Computed values

BaFeO2F (P4/mmm) / HSE06 hybrid DFT / calculated VBM–CBM gap 2.90 eV